Computed values

adsorbate-free Mo (110) facet, surface Mo atom (bonded to H and 10 Mo; level with the adsorbate-free surface's top heavy atom; one of 2 alike) beside the adsorbed product of the step AlHMe2 → AlMe2* + H*, coverage 0.89 per nm² by RPBE ΔSCF on r²SCAN+rVV10 geometries (remark: its lab check passed, but had no case like this; the product may have lower forms) → core-level Mo 3d5/2 binding energy (from the Fermi level, calibrated to one measured line) 227.71 eV, core-level Mo 3d5/2 binding-energy shift (relative to the substrate's own line) -0.19 eV
amorphous Ga-Zn oxide (Ga:Zn = 2:1), O atom (bonded to 2 Ga and 1 Zn; 3.18 Å from the defect) at an O vacancy (charge 0; the missing O was bonded to 2 Ga and 1 Zn; nearest metals Ga at 1.5 Å, Ga at 1.7 Å, Zn at 2.6 Å, Zn at 3.2 Å and Ga at 3.6 Å) by LAK on r²SCAN geometries (remark: such values missed their lab check; a learned potential made the glass; the sign means little, as η is near 1) → quadrupole coupling C_Q of ¹⁷O -4.53 MHz
shorted metal-ferroelectric-metal structure of Pca2_1 Hf<sub>0.5</sub>Zr<sub>0.5</sub>O<sub>2</sub>(001) with Mo(110) as top and bottom electrodes, 8 cation planes thick, ordered alloy, bcc Mo strained to fit the film, abrupt single-domain model, polarization counted from cubic fluorite, with Zn in place of all the outermost cations and 1 O removed for each outermost cation at its top interface, polarized toward the top interface, at the interface that the polarization points away from by r²SCAN+rVV10 (remark: not checked against measurements; the film became distorted at an interface) → distance from the film's outermost cations to the electrode's first plane 2.79 Å, buckling of the electrode's first plane 0.28 Å, Bader charge of the nearer half of the electrode 3.15 e/nm², mean Bader charge of the film's outermost O -1.25 e, greatest height of the film's O beyond its outermost cations 1.48 Å
amorphous SiO2 with 4.1 OH per nm², band of the antisymmetric Si-O stretch of O bonded to two Si (one mode per cell) at the reacting site after the step O-H* + SiMe3(OMe) → O-SiMe2(OMe)* + CH4, 1.5 nm² cell by GGA-PBEsol (remark: one small patch, and a learned potential made the glass; the product may have lower forms) → mean length of the stretching bonds 1.630 Å
GaInO<sub>4</sub>Zn (R3m), Mn<sub>In</sub>, ordered model, charge +1, 3 unpaired electrons by HSE06 (partly with r²SCAN force constants) + T-matrix (remark: not checked against measurements; the defect's scattering is probably a little low; a charged defect's resonance can depend on the cell's size; leaves out scattering by the defect's spin or reorientation; the change in the bonds probably reaches beyond the atoms calculated; the real, disordered material conducts heat much less well) → lowest resonant phonon-scattering frequency (sharp or broad, from the scattering phase shifts) 2.6 THz
argutite (GeO<sub>2</sub>), Zn<sub>Ge</sub>, charge -1, spin 1/2, about D2h symmetry, nucleus: Ge with 6 O at 1.87 to 1.92 Å, 3.42 Å from the atom with the most spin, mean of 4 alike by r²SCAN on HSE06 geometries → quadrupole coupling eQVzz/h of ⁷³Ge 12.1 MHz, net spin on the atom (in its Voronoi cell) -0.001 electrons
non-crystalline HfO<sub>2</sub> carrying 6.7 OH per nm² of surface, C atom (in C6H17HfN2O; bonded to 2 H, N and C; 1.1 Å below the adsorbate-free surface's top heavy atom) of the adsorbed product of the step O-Hf(NEtMe)3* + H2O → O-Hf(NEtMe)2(OH)* + HNEtMe (earlier: Hf(NEtMe)4 binds at O-H and loses NEtMe as HNEtMe), coverage 0.84 per nm² by r²SCAN+rVV10 (remark: one small patch, and a learned potential made the glass; the product may have lower forms) → bond length C-H 1.10 Å, bond length C-N 1.46 Å, bond length C-C 1.53 Å
bare Ta(110), ordered monolayer of the amine C6H7N (R-NH2 → RNH2*, R = phenyl), 3.72 molecules per nm², 2 per cell by BEEF-vdW on rev-vdW-DF2 geometries (remark: not checked against measurements) → work function of the uncoated surface 5.02 eV